Y2ScInN4 [I4/mmm, #139], under biaxial strain of +2% in the (110) plane, other dimensions fixed by PBE0 -> calculated electronic band gap 1.66 eV
ZrSiO4 [Cmmm] by PBE -> formation energy from the elements -2.82 eV per atom; vs experiment: ZrSiO4 (phase not stated): formation enthalpy = -3.5125 eV/atom (298 K)
InAlPAs [P3m1, #156] by PBE -> mean atomic volume 25.2 Å^3/atom
cubic WO3 by PBEsol -> calculated electronic band gap 0.56 eV; vs experiment: WO3 (phase not stated): band gap = 2.7 eV (indirect, approximate)
Mg2Cu3O5 [I-4m2, #119] by TPSS (remark: doubtful: it includes the strain energy of another functional's geometry) -> formation energy from the elements -1.26 eV per atom
SnGeO3 [Amm2] by PBEsol -> electron effective mass m* 0.37 mₑ
Zn3SeTe2 [P3m1, #156] by LDA -> B0 60 GPa
Sr2TiMnO6 [P4/mmm, #123], uniaxial [110] strain of +2.4% by PET-OMat-S (machine-learned potential) (remark: not the ground state) -> mean atomic volume 12.1 Å^3/atom